[PBEsol] Zr2FeIn, thin (110)-oriented layer, about 9 Å thick (on the ordered crystal's own axes): magnetization M = 0.00 μB per atom
[PBEsol+DMFT] BaNbP2O8 (P-3m1), Si incorporated on the P sublattice, 25% Si: maximum long-time d-shell magnetic moment in the paramagnetic phase = 0.838 Bohr magnetons, largest instantaneous d-shell magnetic moment = 1.497 Bohr magnetons
[PET-OMat-S (machine-learned potential)] MgCd2Te2Se (P1): E_form = -0.67 eV per atom
[r2SCAN] AlB2-type CrB2 (P6/mmm), Sc incorporated on the Cr sublattice, 1 in 8: mean density of states in a window of roughly ±0.4 eV centred on EF = 0.356 states/eV per atom, spin polarization P close to the Fermi level = 58.20 %, net spin magnetisation per cell = 13.42 Bohr magnetons, highest spin moment of any atom = 2.047 Bohr magnetons